Computed values

- HfO2 (space group Pca21), Al on Hf's site next to Y on Hf's site, charge -1, spin 1/2, about C1 symmetry, nucleus: Hf with 7 O at 2.02 to 2.29 Å, 2.29 Å from the atom with the most spin: r2SCAN on HSE06 geometries (remark: this charge is never the stable one; the electron may be partly the host's own) net spin within the atom's Voronoi cell -0.007 electrons
- reaction Rh(C2H4)2(acac)* → Rh(CH3C(O)CHC(CH2)O)(C2H4)2* + H* on Rh(211) precovered with 11.2 H per nm², 1.78 nm² cell, acac: acetylacetonate: rev-vdW-DF2 (remark: this method missed its lab check on clean surfaces' barriers; any barrier to entering the layer is left out) transition-state energy relative to the gas-phase reactant -1.60 eV